Within PBEsol, a (11-20) slab of Fe1 I1 O6 Rb1 in No. 149 (5.0 Å film) is found to have an electron affinity of 5.93 eV.
Within LDA, a substitutional As impurity at the P site (site 3 of 4) in ordered In0.125Ga0.875P in No. 38 (1 in 16) (remark: doubtful: it includes the strain energy of another functional's geometry) is found to have a substitution energy of 0.21 eV.
The (101) surface of MgZr2Au3 in P4/mmm (11.9 Å film) was studied in EAM (force field), where its surface energy equals 1.10 J/m2.
Within HSE06, the (001) surface of SnN2 in Pa-3 (5.1 Å film) is found to have a calculated smallest direct gap of 1.747 eV.
PtRu2NiGe4 in Pm was studied in AM05, where its calculated gap between filled and empty levels equals 0.000 eV.
Within PET-MAD-S 1.6 (machine-learned potential), neutral antisite Se on the S sublattice (site 4 of 4) in ordered CdS0.5Se0.5 in No. 160 (48-atom cell, from the pure elements) is found to have a formation energy of 0.11 eV.
A neutral N interstitial in TaMo4N5 in Amm2 (50-atom cell, from the pure elements) was studied in r2SCAN, where its formation energy equals 4.23 eV.
A (10-10)-oriented slab of caesium bromide (about 13 Å thick, with K for the outermost Cs) was studied in HSEsol, where its electron affinity equals 1.16 eV.